DFT results

We ran r2SCAN on LiTa$_2$ (space group P2$_1$/m, monoclinic) (external pressure of 20 GPa) and found that its length of lattice vector a is 2.611 Å, its b lattice parameter is 4.520 Å, its length of lattice vector c is 7.541 Å, its theoretical density is 13.78 g cm⁻³, its average distance from each atom to its closest neighbor is 2.604 Å and its minimum first-shell coordination distance d$_{min}$ of Li is 2.600 Å.
When InAlLa$_2$O$_6$ (space group R-3, rhombohedral) is calculated with HSE06, the length of lattice vector a is 5.641 Å, the length of lattice vector c is 13.48 Å, the theoretical density is 6.916 g cm⁻³ and the average distance from each atom to its closest neighbor is 2.032 Å.
We ran PBEsol on NaIBr$_2$ (space group C2/m, monoclinic) and found that its length of lattice vector a is 7.947 Å, its b lattice parameter is 4.589 Å, its length of lattice vector c is 8.562 Å, its theoretical density is 3.464 g cm⁻³, its average distance from each atom to its closest neighbor is 2.775 Å and its mean nearest-neighbour (NN) distance of sodium for a coordination number of 6 is 2.980 Å.
When Ag$_2$GeS$_3$ (space group Cc, monoclinic) is calculated with HSE06, the length of lattice vector a is 6.810 Å, the b lattice parameter is 12.41 Å, the length of lattice vector c is 6.654 Å, the theoretical density is 4.711 g cm⁻³, the average distance from each atom to its closest neighbor is 2.312 Å and the conventional unit-cell parameter β is 105.4 degrees. In the lab, Ag2GeS3 (orthorhombic, Cmc21) shows a density of 4.82 g/cm³ (experimental).